Calculated properties

Task: estimate the r²SCAN result for the Na-Zn-Sn compound Na6ZnSn2 (space group C2/m, no. 12) ((010)-plane biaxial strain: -2.4%).
Answer: energy difference ΔE with respect to the unstrained lattice 4.798 meV atom⁻¹ and mean biaxial stress (tension positive) -1.115 GPa

Task: estimate the MACE-MPA-0 (machine-learned potential) result for the barium titanium lead oxide Ba2TiPbO6 (space group Amm2, no. 38) ((001)-plane biaxial strain: -0.75%).
Answer: energy difference ΔE with respect to the unstrained lattice 1.137 meV atom⁻¹ and mean biaxial stress (tension positive) -1.614 GPa

Task: estimate the SevenNet-0 (machine-learned potential) result for alpha-MnTe (space group P6_3/mmc, no. 194) (biaxially strained by +2.4% in the (0001) plane, cell otherwise fixed) (remark: doubtful: it relaxed to a cell whose proportions differ from the given one's by over 8%).
Answer: energy difference ΔE with respect to the unstrained lattice 9.524 meV atom⁻¹ and mean biaxial stress (tension positive) 2.650 GPa

Task: estimate the rigid-ion Morse (force field) result for TiSi3O8 (space group P-4m2, no. 115) (ε_[001] = -1%, uniaxial).
Answer: energy difference ΔE with respect to the unstrained lattice 0.389 meV atom⁻¹ and applied uniaxial stress (σ > 0 for tension) -0.661 GPa

Task: estimate the HSE result for tetragonal TiPbO3 ((100)-plane biaxial strain: +3.6%) (remark: doubtful: it includes the strain energy of another functional's geometry).
Answer: energy difference ΔE with respect to the unstrained lattice 6.801 meV atom⁻¹

Task: estimate the SevenNet-l3i5 (machine-learned potential) result for ordered In0.5GaAl0.5O3 (space group Cm, no. 8) (ε_[100] = -2%, uniaxial).
Answer: energy difference ΔE with respect to the unstrained lattice 1.899 meV atom⁻¹ and applied uniaxial stress (σ > 0 for tension) -2.632 GPa

Q: What does MACE-MPA-0 (machine-learned potential) give for ordered Zr0.75Ti0.25O2 (space group C222, no. 21) ((100)-plane biaxial strain: -2.25%)?
A: The energy difference ΔE with respect to the unstrained lattice is 8.428 meV atom⁻¹ and the mean biaxial stress (tension positive) is -4.291 GPa.

Q: What does rigid-ion Morse (force field) give for the magnesium zinc oxide Mg5ZnO6 (space group C2/m, no. 12) (biaxially strained by +1.5% in the (010) plane, cell otherwise fixed)?
A: The energy difference ΔE with respect to the unstrained lattice is 5.265 meV atom⁻¹ and the mean biaxial stress (tension positive) is 5.719 GPa.